{"compound": "Y5InGa2", "space_group": "I4/mcm", "system": "neutral O interstitial defect (O_i), supercell of 32 atoms", "method": "r²SCAN", "largest shift of a host atom [Å]": 0.152}
{"compound": "PtSnTe", "space_group": "Pca2_1", "system": "(100) face, 6.5 Å thick", "method": "BEEF-vdW", "density of states within about 0.2 eV of the Fermi level [states/eV per atom]": 0.266}
{"compound": "Ti2Mo3Si3", "space_group": "Ibam", "method": "MACE-MPA-0 (machine-learned potential)", "bulk modulus [GPa]": 224}
{"compound": "Si2CGe", "space_group": "Fmm2", "system": "(100) face, 3.5 Å thick", "method": "r²SCAN", "ionization energy [eV]": 4.79}
{"compound": "Pr2BiO2", "space_group": "I4/mmm", "method": "HSE", "magnetic moment [μB per atom]": 0.81}
{"compound": "Pb4SSeTe2", "space_group": "R-3m", "method": "evGW0@r²SCAN", "calculated widest gap near the Fermi level [eV]": 0.807, "calculated gap between filled and empty levels [eV]": 0.807}
{"compound": "BaO2F", "space_group": "R3m", "system": "neutral F self-interstitial (F_i), supercell of 32 atoms", "method": "MS-B86bl", "density of states within about 0.4 eV of the Fermi level [states/eV per atom]": 0.737}
{"compound": "Ca8BiAs3O2", "space_group": "Amm2", "method": "GGA-PBEsol", "hole mass (harmonic mean over directions) [m_e]": 0.279, "energy of mixing from Ca4Bi2O and Ca4As2O in the I4/mmm structure [meV/atom]": 11.04}
{"compound": "Bi3As5Se12", "space_group": "Pm", "method": "revTPSS", "remark": "doubtful: it includes the strain energy of another functional's geometry", "energy of mixing from Bi2Se3 and As2Se3 in the Pnma structure [meV/atom]": 25.24}
{"compound": "Ca4Pt2Pd", "space_group": "R-3m", "method": "HSE", "bulk modulus [GPa]": 52}
{"compound": "Ba8Pt3Pd2", "space_group": "C2/m", "system": "(110) face, 15.3 Å thick", "method": "r²SCAN+rVV10+SOC", "density of states within about 0.2 eV of the Fermi level [states/eV per atom]": 0.527}
{"compound": "Hf3Co", "space_group": "Cmcm", "method": "r²SCAN+rVV10", "density of states within about 0.4 eV of the Fermi level [states/eV per atom]": 1.104}
{"compound": "EuCdSn", "space_group": "P6_3mc", "system": "(10-10) face, 4.2 Å thick", "method": "GGA-PBEsol", "spin polarisation near the Fermi level [%]": 69.32, "largest spin moment on one atom [μB]": 6.910}
{"compound": "MgPt5Ag2", "space_group": "I4/mmm", "system": "(100) face, 5.9 Å thick", "method": "HSE", "remark": "doubtful: it includes the strain energy of another functional's geometry", "surface energy [J/m²]": 1.64}
{"compound": "Zr2V3Al", "space_group": "R-3m", "system": "neutral V-on-Al antisite, 24-atom cell", "method": "LAK", "density of states within about 0.4 eV of the Fermi level [states/eV per atom]": 1.344}
{"compound": "InBi", "system": "(010)-oriented film, thickness t ≈ 8 Å (ordered-cell indices)", "method": "HSE", "calculated band gap [eV]": 0.00}
{"compound": "Hf2TiNi4Si4", "space_group": "Immm", "system": "neutral Hf vacancy, 33-atom cell", "method": "r²SCAN", "density of states within about 0.4 eV of the Fermi level [states/eV per atom]": 0.497}
{"compound": "KTlInTiCl6", "space_group": "R3", "method": "LDA", "magnetic moment [μB per atom]": 0.10}
{"compound": "Mg4SnTe4Se", "space_group": "Cm", "method": "PET-OMat-S (machine-learned potential)", "bulk modulus [GPa]": 30}
{"compound": "Mg2Si", "space_group": "Fm-3m", "system": "Pd substituting for Mg, 1 in 32", "method": "r²SCAN", "lattice constant a [Å]": 6.316, "mean distance from the doped site to its 4 nearest neighbours [Å]": 2.693, "change in volume per atom [%]": -1.064}
{"compound": "YZrCu2Ga2", "space_group": "P-6m2", "system": "(11-20) face, 6.4 Å thick", "method": "r²SCAN", "work function [eV]": 4.19}
{"compound": "Hf4Zr2C3N3", "space_group": "Pmm2", "system": "neutral Hf vacancy (V_Hf) (site 4 of 4), supercell of 24 atoms", "method": "GGA-PBEsol", "density of states within about 0.4 eV of the Fermi level [states/eV per atom]": 0.158}
{"compound": "Y6BiAs2S3", "space_group": "P-1", "method": "HISS", "density of states within about 0.4 eV of the Fermi level [states/eV per atom]": 0.281}
{"compound": "scheelite-type CsTcO4", "system": "(001) face, 10.4 Å thick", "method": "LDA", "ionization energy [eV]": 7.45}